First-principles data

Task: estimate the HSE06 hybrid DFT result for the (101) surface of FeIr4Zn (space group P4/mmm) (10.5 Å film) (remark: not the ground state).
Answer: computed E_g 0.00 eV

Task: estimate the rev-vdW-DF2 result for Bi2 Ga1 Hf1 Zr5 (space group Amm2).
Answer: computed E_g 0.00 eV